Calculated properties

PBE run on CoPtAuCu (Pmm2, No. 25) finished: E_f = 0.01 eV/atom
PBEsol run on GeSi3 (P3m1, No. 156), neutral silicon vacancy defect (site 7 of 9), 48-atom cell finished: mean outward displacement of first-shell atoms from the defect site = -0.117 Å, displacement d_max of the most displaced host atom = 0.473 Å
PBEsol run on Mg3SeO6 (R-3, No. 148) (remark: doubtful) finished: calculated electronic band gap = 2.50 eV
PBE run on RuAl (R-3m, No. 166) finished: N(E) within ~0.4 eV of E_F = 0.755 states/eV per atom, Drude ħω_p (rms average over x, y and z) = 7.604 eV, ab-plane unscreened plasma frequency = 7.604 eV, bare c-axis plasma frequency ω_p,c = 7.603 eV, ρ × λ (directional average) = 5.754 10⁻¹⁶ Ω m², bulk resistivity × MFP, basal plane = 5.751 10⁻¹⁶ Ω m²
HSE06@PBE run on ZrSiC2 (R3m), neutral Si-on-Zr antisite, 28-atom cell finished: calculated largest spacing between adjacent energy levels near the Fermi level = 2.080 eV, calculated energy separation between the highest filled and lowest empty states = 2.080 eV
LDA run on rock-salt YS (Fm-3m), (001) surface, 10.9 Å film finished: work function Φ = 2.82 eV
r2SCAN run on Ta2NbN3 (P3, No. 143), neutral nitrogen vacancy defect (next to 2 Nb and 3 Ta), 36-atom cell finished: N(E) within ~0.4 eV of E_F = 0.183 states/eV per atom
PBE run on BaTlSiH (P3m1), neutral H vacancy, 36-atom cell (remark: doubtful) finished: net magnetic moment of the simulation cell (spin only) = 0.118 Bohr magnetons, maximum local spin moment = 0.025 Bohr magnetons